{"formula": "CaMn2As2", "sg": "P4/nmm", "xc": "SevenNet-0 (machine-learned potential)", "remark": "not the ground state", "cell volume per atom [Å^3/atom]": 18.3}
{"formula": "C2As2F12N2Te4", "sg": "P21/c", "case": "at 1 GPa", "xc": "DFT (LDA)", "electron effective mass m* [m0]": 1.68}
{"formula": "Ca2PbCl6", "sg": "P-31m", "case": "+1.5% biaxial strain in the (0001) plane", "xc": "r2SCAN+D3(BJ)", "cell volume per atom [Å^3/atom]": 29.1}
{"formula": "SrCaY4O8", "sg": "Amm2", "xc": "SevenNet-l3i5 (machine-learned potential)", "cell volume per atom [Å^3/atom]": 14.9}